When YScTa₂O₈ [No. 1] is calculated with HSE06 (remark: doubtful: it includes the strain energy of another functional's geometry), the energy of mixing from YTaO4 and ScTaO4 in the P21 structure is 7.691 meV/atom.